Q: What does HSE06 on r²SCAN geometries give for an O atom (bonded to 2 In and 2 Ga at 1.83 to 2.50 Å) in amorphous In-Ga oxide (In:Ga = 2:1) (defect-free, quenched sample 2) (remark: such values missed their lab check; a learned potential made the glass)?
A: The quadrupole coupling C_Q of ¹⁷O is -3.22 MHz.

Q: What does DFT (LDA) give for Hf$_{0.5}$Zr$_{0.5}$O$_2$ (polar orthorhombic, No. 29) doped with Y and Ta on 6.25% and 6.25% of the cation sites respectively ((001) film, +2% biaxial strain, one Hf$_{14}$Zr$_{14}$Y$_2$Ta$_2$O$_{64}$ SQS) (remark: not checked against measurements)?
A: The lattice constant a is 5.306 Å, the lattice constant b is 5.107 Å and the lattice constant c is 4.958 Å.